DFT results

We ran r2SCANh on monoclinic Ag2CdSiS3Te (Cm) and found that its computed widest gap near the Fermi level is 1.563 eV and its computed gap between filled and empty levels is 1.563 eV.

When Ca2VN3 (Cmc21) is calculated with HSE06 hybrid DFT, the computed widest gap near the Fermi level is 2.983 eV and the computed gap between filled and empty levels is 2.983 eV.